DFT results

At the r2SCAN+U fit to orders, mean field level, Li5Cr3O8 in P1 (transition: Curie) shows a mean-field TC from exchange constants fitted to the energies of magnetic configurations of 193 K.
According to r2SCAN+U fit to orders, mean field, MnNiBi2O6 in P2_1/c has a mean-field TC from exchange constants fitted to the energies of magnetic configurations of 216 K.
According to r2SCAN fit to orders, MnZn2PI3 in Pmm2 (transition: Curie) has a mean-field TC from exchange constants fitted to the energies of magnetic configurations of 1383 K and a Weiss temperature θ from a fit to spin-configuration energies of -2624 K.
According to r2SCAN+U fit to orders, mean field, CrCoKF6 in F-43m (transition: Curie) has a mean-field TC from exchange constants fitted to the energies of magnetic configurations of 107 K.
According to r2SCAN+U fit to orders, mean field, Na2CrF4 in P21/c has a mean-field TC from exchange constants fitted to the energies of magnetic configurations of 16 K.
According to r2SCAN+U fit to orders, mean field, V2MgLuO6 in P2_1 has a mean-field TC from exchange constants fitted to the energies of magnetic configurations of 201 K.
At the r2SCAN+U fit to orders, mean field level, RhMnO3 in R3 (transition: Curie) shows a mean-field TC from exchange constants fitted to the energies of magnetic configurations of 778 K.
According to r2SCAN+U fit to orders, mean field, CrBaF4 in R-3 (transition: Curie) has a mean-field TC from exchange constants fitted to the energies of magnetic configurations of 84 K.
At the r2SCAN+U fit to orders level, Cr7Fe3O16 in P1 (transition: Curie) shows a mean-field TC from exchange constants fitted to the energies of magnetic configurations of 774 K and a Weiss temperature θ from a fit to spin-configuration energies of -380 K.
At the r2SCAN+U fit to orders, mean field level, PdNiF6 in R-3 shows a mean-field TC from exchange constants fitted to the energies of magnetic configurations of 14 K.
At the r2SCAN+U fit to orders, mean field level, TlFeCrF6 in I-4m2 (transition: Curie) shows a mean-field TC from exchange constants fitted to the energies of magnetic configurations of 96 K.
According to r2SCAN+U+rVV10 fit to orders, Mn3F8 in P21/c (transition: Curie) has a mean-field TC from exchange constants fitted to the energies of magnetic configurations of 144 K, a Weiss temperature θ from a fit to spin-configuration energies of 144 K, a magnon bandwidth from energy mapping of 32 meV and a Dsw (energy-mapping method) of 11 meV Å².
At the r2SCAN+U+rVV10 fit to orders, mean field level, Mn4F11 in P1 (transition: Curie) shows a mean-field TC from exchange constants fitted to the energies of magnetic configurations of 488 K.
According to r2SCAN+U fit to orders, mean field, perovskite MnSmO3 has a mean-field TC from exchange constants fitted to the energies of magnetic configurations of 209 K.
At the r2SCAN+U+rVV10 fit to orders, mean field level, alpha-VO5S shows a mean-field TC from exchange constants fitted to the energies of magnetic configurations of 8 K.
At the r2SCAN+U fit to orders level, Ti3Fe5O12 in P1 (transition: Curie) shows a mean-field TC from exchange constants fitted to the energies of magnetic configurations of 489 K.